{"compound": "ScNbN2", "space_group": "P63/mmc", "method": "DFT-PBE", "bulk modulus [GPa]": 263}